DFT results

r2SCAN+rVV10 predicts that Cu_4 on the (101) surface of α-cristobalite SiO2 bearing 4.9 Cl atoms per nm² (remark: this method missed its lab check; reactions weren't searched for, so a lower one may exist) has an energy of the surface-bond-breaking configuration relative to the lowest-energy intact configuration of -2.01 eV.

r2SCAN+rVV10 predicts that In_2 cluster on Si(100)-(2×1) with H on both dimer atoms, one apiece (remark: this method missed its lab check; reactions weren't searched for, so a lower one may exist) has an energy of the surface-bond-breaking configuration relative to the lowest-energy intact configuration of -0.41 eV.